Simulation summary

a Si vacancy near the interface of SiO2 on relaxed Si0.25Ge0.75(001), 1.0 Å into the Si0.25Ge0.75 from interface 1, at a site bonded to 1 Ge + 1 O + 2 Si by HSE (remark: one site in one model; includes a wider rearrangement of the stack; not converged with the cell's size; this method missed its lab check) => defect transition level above the valence band of Si0.25Ge0.75 for charge -1 → -2, without lattice relaxation after the transition 0.88 eV, E(q = -2, geometry of q = -1) − E(q = -2, relaxed geometry) 0.26 eV, defect transition level above the valence band of Si0.25Ge0.75 for charge -2 → -1, without lattice relaxation after the transition 0.42 eV, E(q = -1, geometry of q = -2) − E(q = -1, relaxed geometry) 0.21 eV, 1D configuration coordinate offset ΔQ, charge states -1/-2 3.0 amu^½ Å